ZnCdSn2As4 [#82]
functional: PBEsol
modulus of rigidity (Hill average): 27.87 GPa
Hill-averaged Young's modulus: 72.15 GPa
highest zone-center phonon frequency of the computed cell: 229.8 1/cm
enthalpy of mixing ΔH_mix from the I-42d end members CdSnAs2 and ZnSnAs2: 4.793 meV per atom
VRH Poisson's ratio: 0.295
polycrystalline longitudinal sound velocity: 4.126 km/s

InGa3PAs3 [#1], Sn_Ga (next to 3 As and 1 P), 1 in 12
functional: r2SCAN
calculated largest gap near EF: 0.442 eV
calculated gap between the highest occupied and lowest unoccupied levels: 0.000 eV

SrRhZn(100) [#129], 11.2 Å film
functional: HSE06
remark: doubtful
near-Fermi-level density of states (DOS, window half-width ≈ 0.2 eV): 0.401 states/eV per atom

YMn2PN(100) [#63], 5.4 Å film
functional: HSE12s
maximum spin magnetic moment on a single atom: 3.859 μ_B

delafossite YCuO2 [#166], Hf_Cu, 1 in 7
functional: r2SCAN
total spin moment per cell: 1 μ_B
maximum spin magnetic moment on a single atom: 0.172 μ_B

Y3Ag3SnSe8 [#166], Cd_Ag, 1 in 6
functional: HSE06
remark: doubtful: it includes the strain energy of another functional's geometry
energy of substitution: -0.66 eV

Ni8InSn2 [Immm], (001) surface, 16.4 Å film
functional: HSE06
remark: doubtful: it includes the strain energy of another functional's geometry
E_surf: 1.84 J/m2

wurtz-kesterite Ag2FeSiS4, Ag_i[0], 32-atom cell
functional: PBEsol
largest host-atom relaxation distance: 0.842 angstrom

KRbU2O6 [Fm-3m], neutral Rb vacancy, 40-atom cell
functional: HSE06
remark: doubtful
calculated largest gap near EF: 1.430 eV

Li2BaAs2(100) [#139], 13.5 Å film
functional: MS2
remark: doubtful: it includes the strain energy of another functional's geometry
E_surf: 0.86 J/m2

MgYSc4 [P4/mmm], (110) surface, 9.4 Å film
functional: r2SCAN
average nearest-neighbour interatomic distance: 3.086 angstrom
vertical distance between the film's topmost and bottommost nuclei: 7.237 angstrom
shortest interatomic distance d_min: 3.012 angstrom

Ca3BiO6 [#148], Ca_Bi[0] (site 1 of 2), 40-atom cell
functional: r2SCAN
near-Fermi-level density of states (DOS, window half-width ≈ 0.4 eV): 1.076 states/eV per atom